Calculated properties

β-ZrF4(100) with one added ZrF4 unit, reaction Zr(en)* + 4 F* → ZrF4(en)(g) (en = ethylenediamine) at the added Zr atom (originally bonded to 6 F), 1.54 nm² cell; rev-vdW-DF2//r2SCAN+rVV10 (remark: not checked against measurements); desorption energy of the etch product 2.53 eV